{"formula": "bare monoclinic HfO2(001)", "case": "surface Hf atom (bonded to 5 O, and to Cl of the adsorbate; 0.6 Å below the adsorbate-free surface's top heavy atom) beside intact adsorbed ZrCl4, coverage 0.95 per nm²", "xc": "PBEsol ΔSCF on r²SCAN+rVV10 geometries", "remark": "its lab check passed, but had no case like this; the surface is metastable, as it has a lower form; partly dissociated, with a bond stretched by over 18%; its calibration, in a metal, may not carry over; a bond of the surface opens; less sure for a transition metal in a compound", "core-level Hf 4f7/2 binding energy (from the vacuum level of the adsorbate-free surface, calibrated to one measured line) [eV]": 21.97}